optB88-vdW//r2SCAN+rVV10 run on amorphous Ta2O5 surface bearing 4.7 OH groups per nm², reaction O-H* + Ru(EtCp)(dmpd) → O-Ru(dmpd)* + EtCpH (Ru(EtCp)(dmpd) = (2,4-dimethylpentadienyl)(ethylcyclopentadienyl)ruthenium), lateral cell area: 1.27 nm² (remark: r2SCAN+rVV10 missed its lab check on barriers; one patch of a glass that a learned potential made; the saddle may be that of another motion; the slab has a lower form) finished: activation barrier (from the adsorbed state) = 1.30 eV, transition-state energy (relative to the separated reactants) = -0.30 eV
r2SCAN on HSE06 geometries run on 4H-SiC in P63mc, Ni on Si's site, 4H polytype, charge +1, spin 1/2, on the hexagonal site of Si, about Cs symmetry, nucleus: C with 3 Si at 1.90 to 1.91 Å and 1 Ni at 1.93 Å, 1.93 Å from the atom with the most spin finished: net spin on the atom (in its Voronoi cell) = 0.009 electrons